Formula; Case; Method; Remark; Segregation energy from a substitutional site in bulk CuAl2 (negative if bound) [eV]
Mn substituting for Cu at the (101)[010] symmetric tilt grain boundary in θ-CuAl2; substituting for Cu on the boundary plane, one solute atom per 0.92 nm²; DFT-r2SCAN; "not checked against measurements; a lower structure of the clean boundary exists"; 0.05